Calculations on NH$_3$⁺ formation by elimination of neutral InH$_2$ from gas-phase InH$_2$(NH$_3$)⁺ with ωB97M-V//ωB97X-D3(BJ) (remark: not checked against measurements) yield a dissociation energy at 0 K of 5.11 eV.
With ωB97M-V//ωB97X-D3(BJ), we obtain for the gas-phase dissociation Mo(NtBu)F2⁻ → Mo(NtBu)F⁻ + F (remark: not checked against measurements) a dissociation energy at 0 K of 5.44 eV.
Calculations on the gas-phase dissociation Mo(O)HCl⁻ → MoOCl⁻ + H with ωB97M-V//ωB97X-D3(BJ) (remark: not checked against measurements; a ground state's spin is unsure) yield a dissociation energy at 0 K of 3.20 eV.
With ωB97M-V//ωB97X-D3(BJ), we obtain for the gas-phase dissociation VCp2⁺ → VCp + Cp⁺ (remark: not checked against measurements) a dissociation energy at 0 K of 6.74 eV.